First-principles data

- Cu3TiO4 (P2/m), neutral vacancy on the oxygen sublattice (3-fold site), supercell of 32 atoms: DFT-HSE06 calculated width of the largest electronic gap close to EF 0.863 eV, calculated energy of the lowest unoccupied state relative to the highest occupied state 0.863 eV, total spin moment per cell 2 μ_B, maximum atom-resolved spin moment 0.739 μ_B; vs measured: undoped Cu3TiO4 (phase not stated): optical gap = 2.15 eV ((Ahν)^1/2 plot, UV-Vis DRS Tauc plot)
- Pd3Pt2Fe4 (100) (C2/m), 8.0 Å thin film: r2SCAN+rVV10 magnetic moment per atom 1.7 μB/atom